First-principles data

* schafarzikite-type zinc antimonite: DFT-r2SCAN formation energy from the elements -1.48 eV/atom